Simulation summary

r²SCAN run on Ca23HgSn4O32 (Cmmm) finished: ε∞ (r2SCAN) = 3.45